formula	method	remark	d$_{TS}$(Sc-Br), breaking bond [Å]	d$_{TS}$(Al-Br), forming bond [Å]	absolute value of the transition-state imaginary frequency, frozen slab [cm⁻¹]	net charge on the adsorbate at the saddle point (Bader partitioning) [e]	ZPVE correction to the forward barrier height [eV]
Al(CH$_3$)$_3$* + ScBr$_3$* → Al(CH$_3$)$_3$Br* + ScBr$_2$* on Al$_3$Sc(111) (Al/Sc termination)	rev-vdW-DF2	the saddle is only one stage's, and another may be higher; DFT didn't follow the whole path	2.75	3.45	39	-0.62	0.01